Calculated properties

Task: estimate the r2SCAN+rVV10 result for a nanosheet of Ga2 Mn2 Se5 (remark: not the ground state).
Answer: workfunction 4.06 eV